First-principles data

electron-induced fragmentation of a free Au(OH) molecule into a singly charged gold cation, neutral OH and 2 outgoing electrons | ωB97M-V//ωB97X-D3(BJ) (remark: not checked against measurements) | E_th (thermochemical, 0 K) 11.22 eV
reactant complex of the gas-phase abstraction Ta((CH3)3CN)(N(CH3)2)3 + H → Ta((CH3)3CN)(CH3NCH2)(N(CH3)2)2 + H2, spin multiplicity 2 | ωB97X-D3(BJ) | ΔS with respect to the free reactants at 298 K and 1 bar -91.6 J/(mol K) | length of the extra tantalum-hydrogen bond connecting the two reaction partners 1.88 Å | Ta-H Mayer bond order (extra bond between the reactants) 0.81 | Hirshfeld charge of the first reactant fragment 0.12 e | net spin population (α − β) on the first reactant moiety 0.86
H⁻ production by DEA to gas-phase TaH2F2 with TaHF2 as the neutral fragment | PBE0-D3(BJ)//ωB97X-D3(BJ) (remark: not checked against measurements; a ground state's spin is unsure) | E_th (thermochemical, 0 K) 2.34 eV
gas-phase dissociation Si(nPr)Cl⁻ → Si(nPr)⁻ + Cl | ωB97M-V//ωB97X-D3(BJ) (remark: not checked against measurements) | fragmentation energy at 0 K 4.69 eV
an isolated pair of neutral Nb and Xe atoms, lowest electronic state found, relative to the separate atoms | scalar-relativistic LDA (remark: not checked against measurements) | interaction energy at a separation of 0.35 Å 8495.8 eV | interaction energy at a separation of 0.4 Å 5836.6 eV | interaction energy at a separation of 0.45 Å 4197.3 eV | interaction energy at a separation of 0.5 Å 3124.3 eV | interaction energy at a separation of 0.6 Å 1798.3 eV | interaction energy at a separation of 0.7 Å 1045.8 eV
isolated La⁰–Pt⁰ atom pair, lowest electronic state found, unrestricted calculation | scalar-relativistic PBE0 (remark: unlike r2SCAN's) | N↑ − N↓ at 0.7 Å separation 3
Si(100)-(2×1), with one Cl on each dimer atom, etch step (*Ge)(*Si)(*SiCl)SiCl → the surface without it + SiCl2(g) (SiCl2 leaving, with its neighbour's Cl; Ge in place of one of the site's Si neighbours), 1.18 nm² cell | HSE06-D3(BJ)//r2SCAN+rVV10 (remark: r2SCAN+rVV10 missed its lab check on desorption; for the first to leave a perfect terrace) | overall reaction energy to the desorbed products 5.62 eV | E_des of the gaseous product 0.80 eV
distorted form of the adsorbate-free c-TaN(100) surface, reacted hexafluorobutadiene (split into C4F2 (on N and Ta) and 4 × F (on Ta)), surface concentration Γ = 0.65 nm⁻² | r2SCAN on r2SCAN+rVV10 geometries (remark: the thin slab distorts; the surface is metastable, as it has a lower form; other products may be lower) | adsorbate-modified work function 4.61 eV
InGaZnO4 (amorphous), O atom (neighbours Ga at 1.85 Å (which has 4 O), Zn at 1.97 Å (5 O), In at 2.12 Å (5 O)), pristine, quenched model 3 | r2SCAN ΔSCF (remark: not checked against measurements; a learned potential made the glass) | O 1s XPS binding energy shift vs. the mean over O atoms in the defect-free film -0.04 eV
a-InGaO (In:Ga = 1:1), O atom (bonded to 1 In and 2 Ga; 3.75 Å from the defect) at interstitial H (charge -1; as a hydroxyl; nearest metals Ga at 2.3 Å, In at 2.5 Å, In at 2.8 Å, In at 3.1 Å and In at 3.4 Å) | r2SCAN (remark: not checked against measurements; a learned potential made the glass; metals trap two of the electrons, and in HSE06 such forms are almost never as stable as charge +1; includes a lasting rearrangement of the glass; without the cell's charged background, about 0.2 eV higher per unit of positive charge; with the core hole its sign may differ) | initial-state chemical shift of the O 1s binding energy from its mean in the defect-free film -0.24 eV | ΔE_B(O 1s, initial state) with respect to the same site in the defect-free cell -0.52 eV
amorphous SiO2 with 4.1 OH per nm², reaction O-H* + Si2H6 → O-SiH2(SiH3)* + H2 (first ligand exchange), 1.45 nm² cell | transition-state theory on r2SCAN+rVV10 (remark: this method missed its lab check on barriers; one patch of a glass that a learned potential made) | lg(k/s⁻¹) for passage over the barrier from the adsorbed state at 300 °C -1.8 | lg(k/s⁻¹) for passage over the barrier from the adsorbed state at 400 °C 0.0
Si3N4 layer on the (001) surface of silicon, N atom (bonded to 3 Si at 1.74 to 1.76 Å; 5.9 Å from the defect's centre; 0.8 Å into the amorphous Si3N4 from the interface) at a Si vacancy with added 2 H (charge -1; spin moment 1 μB; 4.3 Å into the Si from the interface) in a stack | PBEsol ΔSCF on HSE06 geometries (remark: atoms' shifts narrowly missed their lab check; one small model of the interface) | N 1s initial-state shift with respect to the average binding energy in the interior of the amorphous Si3N4 without the defect -0.29 eV | N 1s binding energy shift arising from final-state effects, relative to the average line inside the amorphous Si3N4 in the absence of the defect -0.16 eV
Si vacancy with added 4 H near the interface of nitrided SiO2 on 4H-SiC(11-20), 2.2 Å from interface 1, 4H-SiC side | HSE06 (remark: one site in one model; the defect moves or rebonds away from this site; includes a wider rearrangement of the stack; not checked against measurements) | binding energy (positive if bound) relative to 4 separate atoms of interstitial H 6.8 Å into the 4H-SiC (Fermi level at mid-gap of 4H-SiC) 15.35 eV
B3 aluminum phosphide | RPBE//rev-vdW-DF2 (remark: not checked against measurements; has imaginary modes) | heat of formation (from solid Al and black phosphorus) -0.65 eV atom⁻¹
polar orthorhombic (Pca21) HfO2 with Sc on 12.5% of the cation sites and F on 6.25% of the anion sites, stress-free, one quasi-random Hf28Sc4O60F4 cell, single domain, axis 1 the long one and 3 along the polarization as counted from fluorite | r2SCAN (remark: not checked against measurements) | stiffness tensor element c44 90 GPa | stiffness tensor element c55 87 GPa | stiffness tensor element c66 124 GPa
InGaZnO4 (R3m) with Si on 25% of the In sites (3.1×10²¹ cm⁻³), crystal with Ga and Zn in separate layers, periodic array of neutral dopants, at the undoped r2SCAN lattice, no spin-orbit coupling | TASK on r2SCAN geometries (remark: the same calculation in HSE06 missed its lab check) | computed doping-induced band gap change between the host-like band edges -0.370 eV
AlMe2Cl adsorbed on Ru(0001), with a quarter layer of O in hcp hollows (2×2), coverage 0.99 × 10¹⁴ cm⁻², molecular state | vdW-DF2 (remark: not checked against measurements) | E_ad with ½ E([AlMe2Cl]2) as the gas-phase reference -1.23 eV
aqueous cleavage of the Si-H bond of Si(SiH3)3-H (a cluster model of silicon) by two HF, direct reaction with 1 M pre-associated etchant without forming an adduct, 3 extra explicit solvent waters | ωB97M-V/C-PCM//B3LYP-D4 (remark: this method missed its lab check) | Gibbs free energy barrier at 25 °C (largest rise from the reactants or any preceding minimum) 114.1 kJ/mol | decadic logarithm of the Eyring–Polanyi rate per bond in s⁻¹ at 25 °C with the pre-formed etchant complex at 1 mol dm⁻³ -7.2
Al2Ca [Fd-3m], randomly placed Al atoms on Ca sites, c = 5.9/100 per lattice site, or 18% relative to Ca sites only | PBEsol | typical nearest-neighbour Ca–Ca separation 3.43 Å | typical separation of Ca from its nearest Al neighbour 3.21 Å | typical nearest-neighbour Al–Al separation 2.76 Å
beryllium oxide [P63mc], slip by 1/3[1-100] on (0001), glide set | r2SCAN (remark: not checked against measurements) | γ_us (normal relaxation only) 1735 mJ/m² | normalized displacement at the GSFE curve maximum, with atoms relaxed only normal to the fault plane 0.5 | τ_max (relaxed only along the normal) 35.32 GPa | γ-surface energy at the full slip vector, atoms relaxed only perpendicular to the slip plane 75.1 mJ/m²
perovskite-type BaTiO3 in which zirconium replaces 3 of the titanium atoms in 8 formula units, one SQS supercell relaxed to zero stress, Cm symmetry | r2SCAN+rVV10 (remark: not checked against measurements) | CN_eff(Zr) 5.9 | maximum displacement d_max of Zr from its ideal site 0.06 Å | average bond length at the Ti sites 1.932 Å | d_min of Ti bonds 1.838 Å | CN_eff(Ti) 4.8 | maximum displacement d_max of Ti from its ideal site 0.23 Å
the gas-phase ligand exchange Nb(CH3)3Cl2 + Si2H6 → NbH(CH3)2Cl2 + CH3SiH2SiH3 | ωB97M-V//ωB97X-D3(BJ) | κ_Eckart (highest TS, 100 °C) 1 | κ_Eckart (highest TS, 200 °C) 1 | κ_Eckart (highest TS, 300 °C) 1 | κ_Eckart (highest TS, 400 °C) 1
a-InZnO (In:Zn = 1:1), Zn atom (bonded to 5 O at 2.04 to 2.15 Å), pristine, quenched model 3 | HSE06 on r2SCAN geometries (remark: such values missed their lab check; a learned potential made the glass) | ⁶⁷Zn NQCC (C_Q) 14.9 MHz
HZO [Pc], vacancy-vacancy pair (V_O–V_O), polar orthorhombic phase, Hf and Zr in alternate (001) planes, charge 0, on the O site with 2 Hf at 2.12 to 2.24 Å and 2 Zr at 2.15 to 2.26 Å, atom: O with 2 Hf at 2.10 to 2.17 Å and 2 Zr at 2.16 to 2.33 Å, 2.4 Å from the defect | PBEsol ΔSCF on r2SCAN geometries (remark: such values missed their lab check) | O 1s XPS chemical shift vs. the equivalent site in the defect-free crystal 0.10 eV | O 1s XPS chemical shift vs. the mean of all oxygen sites in the defect-free crystal 0.33 eV
gaseous GaMe(NHtBu), name: (tert-butylamido)(methyl)gallium | ωB97M-V//ωB97X-D3(BJ) | energy of the optimised cation relative to the vertically ionised molecule -1.41 eV | ΔE_relax (anion, neutral geometry → anion geometry) -0.43 eV
gas-phase reaction AlMeCl2(PH3) → AlMeCl2 + PH3 | r2SCAN-D4//PBE0-D3(BJ) (remark: this method missed its lab check) | BDE at 298 K 63.9 kJ/mol
amorphous Al2O3 film on amorphous SiO2, Si atom (bonded to 4 O at 1.58 to 1.78 Å; 2.9 Å from the defect's centre; 0.5 Å into the amorphous SiO2 from the interface) at an O vacancy (charge +2; 1.7 Å into the amorphous SiO2 from the interface) in a stack | HSE06 ΔSCF (remark: atoms' shifts narrowly missed their lab check; one small model of the interface; atoms move off their sites; not converged with the cell's size; the frozen core made Si's shifts 12% too large in test molecules) | core-level shift (CLS) of Si 2p from its mean binding energy inside the pristine (defect-free) amorphous SiO2 1.40 eV
the gas-phase dissociative ionization e⁻ + AlH2Cl → AlH2⁺ + Cl + 2 e⁻ | CCSD(T)//ωB97X-D3(BJ) (remark: not checked against measurements) | E_th (thermochemical, 0 K) 12.24 eV
[Fe(C3H5O3)(H2O)4]2+ cation in aqueous media, octahedral, sextet, ligand bound by 1 alcohol O and 1 carboxyl O, protonated at carboxyl O; ligand, in any protonation state: L-lactate | ωB97M-V/SMD//B3LYP-D4 with 12 explicit outer waters | total IAO charge on the outer water molecules 0.65 e
reaction FeCl(CO)2(g) + e⁻ → FeCl(CO)(g) + CO⁺(g) + 2e⁻ | PBE0-D3(BJ)//ωB97X-D3(BJ) (remark: not checked against measurements; a ground state's spin is unsure) | E_th (thermochemical, 0 K) 14.82 eV
zinc blende SiGe, copper substitutional on silicon (Cu_Si), ordered alloy, q = 0, S = 1/2, near-Cs symmetry | r2SCAN on HSE06 geometries (remark: not the lowest state that a search found; not HSE06's ground state; probably depends on the cell's size; a mean over unlike nuclei or directions; sensitive to the k-mesh) | net unpaired spin on all copper atoms combined 0.16 electrons | net unpaired spin on all germanium atoms combined 0.53 electrons | net unpaired spin on all silicon atoms combined 0.31 electrons
AlN [P63mc], cleavage through a sheet of interstitial H in the (10-10) plane, wurtzite structure, 1.62 H per nm² or 1 per 4 primitive cells of the plane, neutral cell, cut between atomic planes 1.79 Å apart, with Al and N outermost on both sides, with H in the crystal before cleaving | r2SCAN | Bader charge on H -0.27 e | minimum H-Al distance 1.943 Å | μ(H) 0.30 μ_B | expansion perpendicular to the sheet 0.02 Å